First-principles data

nickel disilicide (NiSi2), loosely packed step along the [11-2] direction on the (111) facet, CaF2-type, no reconstruction, step one layer high | r²SCAN+rVV10 on rescaled PBEsol geometries (remark: not checked against measurements; not resolved from the numerical error) | step-step repulsion coefficient A (in an energy per length of A/w² for terraces of width w) 268 meV Å
cubic copper (Cu) [Fm-3m], step running along the [1-10] direction on the (110) facet, no reconstruction, monolayer-high | r²SCAN+rVV10 on rescaled PBEsol geometries (remark: not checked against measurements; not converged with the slab's thickness or the k-mesh; not resolved from the numerical error) | step-step repulsion coefficient A (in an energy per length of A/w² for terraces of width w) 60 meV Å
MoSi2, step along [1-11] on the (110) surface, C11b structure, unreconstructed, one layer high | r²SCAN+rVV10 on rescaled PBEsol geometries (remark: not checked against measurements; not resolved from the numerical error) | step-step repulsion coefficient A (in an energy per length of A/w² for terraces of width w) 156 meV Å